Calculated properties

1. sinoite (Si$_2$ON$_2$), Pd interstitial: DD-RSH-CAM (remark: a lower state may be missing; this method missed its lab check on levels) 0–0 transition energy for electron capture starting from charge state +1 4.34 eV, E$_{rel}$ (e⁻ capture at q = +1) 1.11 eV, average phonon energy ⟨ħω⟩ for electron trapping at a defect of charge +1 73 meV, classical barrier height E$_b$ for radiationless electron capture at defect charge +1 2.37 eV, peak emission energy E$_{em}$ for electron capture at charge +1 (if radiative) 3.24 eV, 300 K emission peak width (FWHM) for capture of a CBM electron by the +1 charge state 0.71 eV
2. YAG (Y$_3$Al$_5$O$_{12}$), Mo-for-Y substitution: DD-RSH-CAM ZPL energy for hole capture by the 0 charge state 4.61 eV, Franck–Condon shift for hole capture at charge 0 1.42 eV, average phonon energy ⟨ħω⟩ for hole trapping at a defect of charge 0 61 meV, Huang–Rhys factor (lower bound) for hole capture in the 0 charge state 23.2, classical energy barrier for hole capture by multiphonon emission at charge 0 1.78 eV, PL peak position for radiative hole capture by the 0 charge state 3.19 eV
3. ceria (CeO$_2$), Mg-for-Ce substitution: HSE06 0–0 transition energy for electron capture starting from charge state +1 2.23 eV, E$_{rel}$ (e⁻ capture at q = +1) 1.14 eV, average phonon energy ⟨ħω⟩ for electron trapping at a defect of charge +1 87 meV, lower-bound Huang-Rhys factor for capture of an electron by the defect with charge +1 13.2, classical barrier height E$_b$ for radiationless electron capture at defect charge +1 0.26 eV, peak emission energy E$_{em}$ for electron capture at charge +1 (if radiative) 1.09 eV
4. 4H-SiC, Ir-for-Si substitution, 2b site, CN = 4 (C), d$_{avg}$ = 1.89 Å: DD-RSH-CAM ZPL energy for hole capture by the 0 charge state 1.91 eV, Franck–Condon shift for hole capture at charge 0 0.30 eV, average phonon energy ⟨ħω⟩ for hole trapping at a defect of charge 0 86 meV, Huang–Rhys factor (lower bound) for hole capture in the 0 charge state 3.5, classical energy barrier for hole capture by multiphonon emission at charge 0 2.19 eV, PL peak position for radiative hole capture by the 0 charge state 1.61 eV
5. HfZrO4 (P-1), As on Zr's site, an ordered alloy: r2SCAN with HSE06 band edges (remark: this method missed its lab check on levels) 0–0 transition energy for electron capture starting from charge state +1 2.81 eV, E$_{rel}$ (e⁻ capture at q = +1) 1.91 eV, average phonon energy ⟨ħω⟩ for electron trapping at a defect of charge +1 50 meV, lower-bound Huang-Rhys factor for capture of an electron by the defect with charge +1 37.9, classical barrier height E$_b$ for radiationless electron capture at defect charge +1 0.10 eV, 300 K emission peak width (FWHM) for capture of a CBM electron by the +1 charge state 0.84 eV
6. tetragonal PbTiO3 (P4mm), W on Pb's site: HSE06 ZPL energy for hole capture by the +2 charge state 1.94 eV, Franck–Condon shift for hole capture at charge +2 1.04 eV, average phonon energy ⟨ħω⟩ for hole trapping at a defect of charge +2 65 meV, classical energy barrier for hole capture by multiphonon emission at charge +2 0.19 eV, PL peak position for radiative hole capture by the +2 charge state 0.90 eV, free-to-bound emission linewidth at 300 K (hole capture in charge state +2) 0.67 eV
7. baddeleyite (ZrO$_2$), Pb-for-Zr substitution: r2SCAN with HSE06 band edges ZPL energy for hole capture by the -2 charge state 2.91 eV, Franck–Condon shift for hole capture at charge -2 0.78 eV, average phonon energy ⟨ħω⟩ for hole trapping at a defect of charge -2 65 meV, Huang–Rhys factor (lower bound) for hole capture in the -2 charge state 12.1, classical energy barrier for hole capture by multiphonon emission at charge -2 1.45 eV, free-to-bound emission linewidth at 300 K (hole capture in charge state -2) 0.58 eV
8. alpha-GeTe, Ru interstitial: HSE06 (remark: a lower state may be missing; a charge may not be stable; this method missed its lab check on levels) ZPL energy for hole capture by the -1 charge state 0.44 eV, Franck–Condon shift for hole capture at charge -1 0.15 eV, average phonon energy ⟨ħω⟩ for hole trapping at a defect of charge -1 14 meV, Huang–Rhys factor (lower bound) for hole capture in the -1 charge state 10.5, classical energy barrier for hole capture by multiphonon emission at charge -1 0.14 eV, PL peak position for radiative hole capture by the -1 charge state 0.29 eV
9. rhombohedral MoS$_2$, Ti-for-Mo substitution: HSE06 (remark: this method missed its lab check on levels) 0–0 transition energy for electron capture starting from charge state -1 0.75 eV, E$_{rel}$ (e⁻ capture at q = -1) 0.02 eV, peak emission energy E$_{em}$ for electron capture at charge -1 (if radiative) 0.73 eV, 300 K emission peak width (FWHM) for capture of a CBM electron by the -1 charge state 0.08 eV
10. MgO (Fm-3m), Ni on Mg's site: r2SCAN with HSE06 band edges (remark: this method missed its lab check on levels) 0–0 transition energy for electron capture starting from charge state +1 5.03 eV, E$_{rel}$ (e⁻ capture at q = +1) 1.32 eV, average phonon energy ⟨ħω⟩ for electron trapping at a defect of charge +1 71 meV, lower-bound Huang-Rhys factor for capture of an electron by the defect with charge +1 18.5, classical barrier height E$_b$ for radiationless electron capture at defect charge +1 2.62 eV, 300 K emission peak width (FWHM) for capture of a CBM electron by the +1 charge state 0.77 eV
11. ordered Ge$_{0.25}$Si$_{0.75}$ (#115), Mn interstitial, ordered alloy: r2SCAN with HSE06 band edges (remark: a lower state may be missing; a charge may not be stable; this method missed its lab check on levels) 0–0 transition energy for electron capture starting from charge state +2 0.67 eV, E$_{rel}$ (e⁻ capture at q = +2) 0.04 eV, 300 K emission peak width (FWHM) for capture of a CBM electron by the +2 charge state 0.11 eV
12. C (#227), substitutional Ti: DD-RSH-CAM (remark: this method missed its lab check on levels) ZPL energy for hole capture by the -1 charge state 4.27 eV, Franck–Condon shift for hole capture at charge -1 0.20 eV, average phonon energy ⟨ħω⟩ for hole trapping at a defect of charge -1 66 meV, classical energy barrier for hole capture by multiphonon emission at charge -1 20.20 eV, PL peak position for radiative hole capture by the -1 charge state 4.07 eV, free-to-bound emission linewidth at 300 K (hole capture in charge state -1) 0.30 eV
13. β-Ga$_2$O$_3$, Sr-for-Ga substitution, 4i lattice site, nearest-neighbour shell of 6 O atoms, mean separation 2.00 Å: r2SCAN with HSE06 band edges + a polaron self-interaction correction (remark: this method missed its lab check on levels) 0–0 transition energy for electron capture starting from charge state 0 2.85 eV, E$_{rel}$ (e⁻ capture at q = 0) 1.12 eV, average phonon energy ⟨ħω⟩ for electron trapping at a defect of charge 0 58 meV, lower-bound Huang-Rhys factor for capture of an electron by the defect with charge 0 19.3, classical barrier height E$_b$ for radiationless electron capture at defect charge 0 0.66 eV, 300 K emission peak width (FWHM) for capture of a CBM electron by the 0 charge state 0.67 eV
14. α-Si$_3$N$_4$, Ce-for-Si substitution, substitutional on Wyckoff letter c (multiplicity 6), nitrogen coordination number 4, mean neighbour distance 1.74 Å: r2SCAN with HSE06 band edges (remark: not checked against measurements) 0–0 transition energy for electron capture starting from charge state 0 3.08 eV, E$_{rel}$ (e⁻ capture at q = 0) 1.11 eV, 300 K emission peak width (FWHM) for capture of a CBM electron by the 0 charge state 0.67 eV
15. diamond cubic Si (Fd-3m), Cr on Si's site: DD-RSH-CAM (remark: may be too deep; this method missed its lab check on levels) ZPL energy for hole capture by the -1 charge state 0.87 eV
16. rhombohedral Sb$_2$Te$_3$ (#166), Mo interstitial: r2SCAN+rVV10 with HSE06 band edges (remark: an unsure finite-size correction; a lower state may be missing; this method missed its lab check on levels) 0–0 transition energy for electron capture starting from charge state +1 0.27 eV
17. MgAl2O4 spinel (Fd-3m), In on Al's site: r2SCAN with HSE06 band edges (remark: may be too deep) ZPL energy for hole capture by the -2 charge state 6.44 eV, Franck–Condon shift for hole capture at charge -2 1.52 eV, average phonon energy ⟨ħω⟩ for hole trapping at a defect of charge -2 61 meV, Huang–Rhys factor (lower bound) for hole capture in the -2 charge state 25.0, classical energy barrier for hole capture by multiphonon emission at charge -2 3.96 eV, free-to-bound emission linewidth at 300 K (hole capture in charge state -2) 0.79 eV
18. cubic AlP, B interstitial: r2SCAN with HSE06 band edges (remark: a lower state may be missing) 0–0 transition energy for electron capture starting from charge state +2 1.60 eV, E$_{rel}$ (e⁻ capture at q = +2) 0.68 eV, 300 K emission peak width (FWHM) for capture of a CBM electron by the +2 charge state 0.46 eV
19. zincblende CdS (#216), Mo-for-Cd substitution: DD-RSH-CAM ZPL energy for hole capture by the +1 charge state 1.54 eV, Franck–Condon shift for hole capture at charge +1 0.66 eV, average phonon energy ⟨ħω⟩ for hole trapping at a defect of charge +1 35 meV, Huang–Rhys factor (lower bound) for hole capture in the +1 charge state 18.9, classical energy barrier for hole capture by multiphonon emission at charge +1 0.30 eV, PL peak position for radiative hole capture by the +1 charge state 0.89 eV
20. GaAl7N8 (Cm), W on Al's site, an ordered alloy, on the 4b site with 4 N neighbours at a mean 1.89 Å: DD-RSH-CAM 0–0 transition energy for electron capture starting from charge state +2 3.34 eV, E$_{rel}$ (e⁻ capture at q = +2) 0.79 eV, average phonon energy ⟨ħω⟩ for electron trapping at a defect of charge +2 96 meV, lower-bound Huang-Rhys factor for capture of an electron by the defect with charge +2 8.3, classical barrier height E$_b$ for radiationless electron capture at defect charge +2 2.05 eV, peak emission energy E$_{em}$ for electron capture at charge +2 (if radiative) 2.55 eV
21. GaP, Sn-for-P substitution: r2SCAN with HSE06 band edges (remark: this method missed its lab check on levels) 0–0 transition energy for electron capture starting from charge state 0 1.49 eV, E$_{rel}$ (e⁻ capture at q = 0) 0.25 eV, average phonon energy ⟨ħω⟩ for electron trapping at a defect of charge 0 31 meV, lower-bound Huang-Rhys factor for capture of an electron by the defect with charge 0 8.1, classical barrier height E$_b$ for radiationless electron capture at defect charge 0 1.51 eV, 300 K emission peak width (FWHM) for capture of a CBM electron by the 0 charge state 0.29 eV
22. ZnInGaO$_4$ (#160), Ce-for-In substitution: DD-RSH-CAM (remark: not checked against measurements) ZPL energy for hole capture by the 0 charge state 3.83 eV, Franck–Condon shift for hole capture at charge 0 1.24 eV, average phonon energy ⟨ħω⟩ for hole trapping at a defect of charge 0 66 meV, Huang–Rhys factor (lower bound) for hole capture in the 0 charge state 18.8, classical energy barrier for hole capture by multiphonon emission at charge 0 1.35 eV, PL peak position for radiative hole capture by the 0 charge state 2.59 eV
23. anatase TiO$_2$, C-for-O substitution: r2SCAN with HSE06 band edges ZPL energy for hole capture by the -2 charge state 2.65 eV, Franck–Condon shift for hole capture at charge -2 0.72 eV, average phonon energy ⟨ħω⟩ for hole trapping at a defect of charge -2 75 meV, Huang–Rhys factor (lower bound) for hole capture in the -2 charge state 9.6, classical energy barrier for hole capture by multiphonon emission at charge -2 1.29 eV, free-to-bound emission linewidth at 300 K (hole capture in charge state -2) 0.58 eV
24. InP, Ti interstitial: r2SCAN+rVV10 with HSE06 band edges (remark: a lower state may be missing; an unsure finite-size correction) 0–0 transition energy for electron capture starting from charge state +3 0.93 eV, E$_{rel}$ (e⁻ capture at q = +3) 0.18 eV, average phonon energy ⟨ħω⟩ for electron trapping at a defect of charge +3 31 meV, lower-bound Huang-Rhys factor for capture of an electron by the defect with charge +3 5.7, classical barrier height E$_b$ for radiationless electron capture at defect charge +3 0.78 eV, 300 K emission peak width (FWHM) for capture of a CBM electron by the +3 charge state 0.24 eV
25. alpha-Al$_2$O$_3$ (#167), Zn-for-Al substitution: DD-RSH-CAM (remark: a lower state may be missing; this method missed its lab check on levels) 0–0 transition energy for electron capture starting from charge state 0 7.71 eV, E$_{rel}$ (e⁻ capture at q = 0) 1.65 eV, average phonon energy ⟨ħω⟩ for electron trapping at a defect of charge 0 74 meV, lower-bound Huang-Rhys factor for capture of an electron by the defect with charge 0 22.1, classical barrier height E$_b$ for radiationless electron capture at defect charge 0 5.58 eV, peak emission energy E$_{em}$ for electron capture at charge 0 (if radiative) 6.06 eV
26. t-HfO$_2$, Al-for-Hf substitution: r2SCAN with HSE06 band edges (remark: this method missed its lab check on levels) 0–0 transition energy for electron capture starting from charge state 0 5.42 eV, E$_{rel}$ (e⁻ capture at q = 0) 1.90 eV, average phonon energy ⟨ħω⟩ for electron trapping at a defect of charge 0 49 meV, lower-bound Huang-Rhys factor for capture of an electron by the defect with charge 0 38.3, classical barrier height E$_b$ for radiationless electron capture at defect charge 0 1.64 eV, 300 K emission peak width (FWHM) for capture of a CBM electron by the 0 charge state 0.84 eV
27. tungstenite (WS$_2$) (#194), Bi-for-W substitution: DD-RSH-CAM (remark: not converged with the cell's size; a lower state may be missing; this method missed its lab check on levels) 0–0 transition energy for electron capture starting from charge state 0 1.28 eV, E$_{rel}$ (e⁻ capture at q = 0) 0.02 eV, peak emission energy E$_{em}$ for electron capture at charge 0 (if radiative) 1.26 eV, 300 K emission peak width (FWHM) for capture of a CBM electron by the 0 charge state 0.08 eV
28. 2H-WSe$_2$, F-for-Se substitution: r2SCAN+rVV10 with HSE06 band edges (remark: this method missed its lab check on levels) ZPL energy for hole capture by the 0 charge state 0.86 eV, Franck–Condon shift for hole capture at charge 0 0.42 eV, average phonon energy ⟨ħω⟩ for hole trapping at a defect of charge 0 19 meV, Huang–Rhys factor (lower bound) for hole capture in the 0 charge state 22.2, classical energy barrier for hole capture by multiphonon emission at charge 0 0.11 eV, free-to-bound emission linewidth at 300 K (hole capture in charge state 0) 0.35 eV
29. cristobalite-like GeSe$_2$ (#122), Cl interstitial: r2SCAN+rVV10 with HSE06 band edges (remark: a lower state may be missing) ZPL energy for hole capture by the -1 charge state 1.27 eV, Franck–Condon shift for hole capture at charge -1 0.72 eV, free-to-bound emission linewidth at 300 K (hole capture in charge state -1) 0.46 eV
30. B4C (Cm), interstitial N: r2SCAN with HSE06 band edges (remark: a lower state may be missing) 0–0 transition energy for electron capture starting from charge state 0 2.47 eV, E$_{rel}$ (e⁻ capture at q = 0) 0.19 eV, average phonon energy ⟨ħω⟩ for electron trapping at a defect of charge 0 110 meV, lower-bound Huang-Rhys factor for capture of an electron by the defect with charge 0 1.8, classical barrier height E$_b$ for radiationless electron capture at defect charge 0 6.69 eV, 300 K emission peak width (FWHM) for capture of a CBM electron by the 0 charge state 0.35 eV
31. AlAs, Ta-for-Al substitution: HSE06 0–0 transition energy for electron capture starting from charge state +1 1.07 eV, E$_{rel}$ (e⁻ capture at q = +1) 0.15 eV, average phonon energy ⟨ħω⟩ for electron trapping at a defect of charge +1 38 meV, lower-bound Huang-Rhys factor for capture of an electron by the defect with charge +1 3.9, classical barrier height E$_b$ for radiationless electron capture at defect charge +1 1.45 eV, peak emission energy E$_{em}$ for electron capture at charge +1 (if radiative) 0.93 eV
32. anosovite-type Ta$_3$N$_5$, Ru interstitial: DD-RSH-CAM (remark: a lower state may be missing; this method missed its lab check on levels) ZPL energy for hole capture by the +1 charge state 1.30 eV, Franck–Condon shift for hole capture at charge +1 0.94 eV